Calculations on KCdCl2Br in P4/mmm with AFQMC yield a cohesive energy of 2.806 eV/atom.